| Compound | Symmetry | Theory | Result |
|---|---|---|---|
| strontium silver arsenide (SrAg4As2) | #136 | r2SCAN | reflectance (450 nm) 46 %; reflectance (550 nm) 52 %; reflectance (633 nm) 46 %; reflectance (650 nm) 45 % |
| Sr4CaYCu4Co2O14 | #12 | r²SCAN+U | site moments (Co) 2.74 μB |